- ZrSi2C3 in Imm2, orthorhombic: HLE17 effective mass of electrons 0.41 m0
- CdHgZn2Se4 in P-42m: GGA-PBEsol (remark: doubtful: the gap is so narrow that the bands may be inverted) effective mass of electrons 0.03 m0
- MgZn4HgO6 in C2, monoclinic: r²SCAN+D3(BJ)-ATM effective mass of electrons 0.20 m0
- InMgF3 in Pm-3m, cubic: DFT-LDA effective mass of electrons 0.37 m0